ScZr (P4/mmm) / isotropic Eliashberg theory in r2SCAN / superconducting temperature by isotropic Eliashberg theory in r2SCAN 5.2 K
PbPtLa (P-62m) / isotropic Eliashberg theory in r2SCAN / superconducting temperature by isotropic Eliashberg theory in r2SCAN 0.0 K
TiTaRu2 (R-3m) / isotropic Eliashberg theory in r2SCAN / superconducting temperature by isotropic Eliashberg theory in r2SCAN 8.8 K
Sc3AlO (Pm-3m) / isotropic Eliashberg theory in r2SCAN / superconducting temperature by isotropic Eliashberg theory in r2SCAN 0.5 K
BeZrB (P-6m2) / isotropic Eliashberg theory in r2SCAN / superconducting temperature by isotropic Eliashberg theory in r2SCAN 0.8 K
HfCuSi2 (P4/nmm) / isotropic Eliashberg theory in r2SCAN / superconducting temperature by isotropic Eliashberg theory in r2SCAN 0.2 K
Ta2KS4 (Pmm2) / isotropic Eliashberg theory in r2SCAN / superconducting temperature by isotropic Eliashberg theory in r2SCAN 3.3 K
D019 Al3Y / isotropic Eliashberg theory in r2SCAN / superconducting temperature by isotropic Eliashberg theory in r2SCAN 0.0 K
Os2TcZr3 (Immm) / isotropic Eliashberg theory in r2SCAN / superconducting temperature by isotropic Eliashberg theory in r2SCAN 0.0 K
AgTh2 (I4/mcm) / isotropic Eliashberg theory in r2SCAN / superconducting temperature by isotropic Eliashberg theory in r2SCAN 3.9 K; vs expt.: superconducting temperature = 2.26 K
TiTlS2 (P-3m1) / isotropic Eliashberg theory in r2SCAN / superconducting temperature by isotropic Eliashberg theory in r2SCAN 2.1 K
RhMgCaH6 (F-43m) / isotropic Eliashberg theory in r2SCAN / superconducting temperature by isotropic Eliashberg theory in r2SCAN 41.6 K